Computed values

At the HSE06 ΔSCF on r2SCAN+rVV10 geometries level, a surface Ge atom (bonded to 3 Ge, and to I of the adsorbate; 0.5 Å below the adsorbate-free surface's top heavy atom; one of 2 alike) beside reacted SiH2I2 (split into H2ISi (on Ge) and I (on Ge)) on clean (100) surface of germanium with p(2×2) ordering of buckled dimers (surface coverage 0.78 nm⁻²) (remark: its lab check passed, but had no case like this; a 3p hole stands in for the 3d one; other products may be lower) shows a Ge 3d5/2 core-level binding energy (CLBE, from the surface's pre-adsorption vacuum level, aligned to one measured peak) of 34.24 eV and a Ge 3d5/2 binding energy shift relative to the substrate peak of 0.42 eV.

At the PBEsol ΔSCF on r2SCAN+rVV10 geometries level, a surface Ge atom (bonded to 2 Ge and Si; 0.2 Å above the adsorbate-free surface's top heavy atom) beside reacted 1,3-dimethylimidazol-2-ylidene (turned into C5H9N2 (with H from the slab, with no bond to the surface)) on dimerized (100) surface of Si0.5Ge0.5 with (2×1) periodicity and one hydrogen atom adsorbed on each dimer atom (surface coverage 0.82 nm⁻²) (remark: one random arrangement of the alloy; a 3p hole stands in for the 3d one; other products may be lower) shows a Ge 3d5/2 core-level binding energy (CLBE, from the surface's pre-adsorption vacuum level, aligned to one measured peak) of 33.33 eV and a Ge 3d5/2 binding energy shift relative to the substrate peak of -0.36 eV.